First-principles data

Formula	Symmetry	Functional	Remark	E_form [eV/atom]	observed
Al6ZrY2	P6/mmm	r2SCAN	-	-0.53	-
PtMo3Hf2	R-3m	RPA@r2SCAN	-	-0.31	-
Ta2Hf2C3N	Pmmm	BEEF-vdW	-	-0.97	-
In6P2As3Sb	P3m1	r2SCAN	-	-0.33	-
RhPtFeGe	F-43m	HSE06	doubtful	-0.40	-
AgC2N3	Cmcm	r2SCAN+D3(BJ)	doubtful	0.33	-
NaAlH4	Cmcm	PET-MAD-S 1.6+D3(BJ) (machine-learned potential)	-	-0.16	NaAlH4 (I41/a): formation enthalpy -27 kcal/mol (298 K, crystalline)
Sn2Au2Ca	I4/mmm	PBEsol	-	-0.45	-
Pb3BeS4	C2/m	r2SCAN	-	-0.67	-
CdPbSnO2Cl2	Cm	r2SCAN+rVV10	-	-1.42	-
AuTaTi	P4/nmm	HSE06	-	-0.28	-
ordered In0.8Al0.2N	R3m	r2SCAN	-	-0.31	-
ordered Ga0.5Al1.5NP	P3m1	r2SCAN	-	-0.63	-
InCuPt2	I4/mmm	HSE06	doubtful: it includes the strain energy of another functional's geometry	-0.54	-
Ca3Sr2Ba	P4/mmm	PBEsol	-	0.03	-
InZrSc2	Pmmm	HSE06	doubtful: it includes the strain energy of another functional's geometry	-0.21	-